Simulation summary

Ag8Pd3 (C2/m, no. 12) was studied in r²SCAN, where its V/N equals 16.5 Å³/atom.
Within r2SCAN+U+rVV10, TlHoCoCl6 (P312) is found to have a V/N of 28.8 Å³/atom.